DFT (r2SCAN) predicts that S substituting for Si at the coincidence interface of B20 CoSi(001) with bcc Ta(110) (substituting on the most open Si site, one solute atom per 1.15 nm², matched at 6:15 surface cells, rotated by 1°, Ta strained by 2.7% and -3.2%) (remark: not checked against measurements; an idealized interface, with no sites tried inside the Ta; r2SCAN probably overstates its magnetism; the host has moments that may be an artifact; the interface was relaxed in a higher electronic state) has an impurity segregation energy with respect to a substitutional lattice site in bulk CoSi (negative if bound) of -1.71 eV.

DFT (PBEsol) predicts that substitutional Cu_Si at the coincidence boundary between B20 CoSi (001) and TaN (0001) in the WC structure with Ta termination (one solute atom per 1.54 nm², matched at 8:21 surface cells, rotated by 0°, TaN strained by -0.5% and -1.5%) (remark: not checked against measurements; an idealized interface, with no sites tried inside the TaN; the interface was relaxed in a higher electronic state) has an energy of the solute at its most stable segregation site minus that on a substitutional site in bulk CoSi of -0.83 eV.